DFT results

Crystal & Space group & Functional & Remark & top zone-centre optical mode [cm-1] \\
\hline
Al5Sb4As & R-3m & PET-OMAD-S (machine-learned potential) & without LO-TO splitting & 267 \\